At the r²SCAN molecular dynamics level, the recoil ejection of H from the surface of 2×1-reconstructed Si0.5Ge0.5(100) with one H on each dimer atom, modified by adding O at 19.6 per nm² (momentum imparted along the outward normal to H lying 0.63 Å below the uppermost atom and held to the surface by 1 H-O bond, 1.22 nm² surface cell at 0 K) (remark: not checked against measurements) shows an estimated outward kinetic energy Ek retained by the hydrogen atom after ejection by a recoil of 5.672 eV of 0.14 eV and an estimated outward kinetic energy Ek retained by the hydrogen atom after ejection by a recoil of 7.586 eV of 2.19 eV.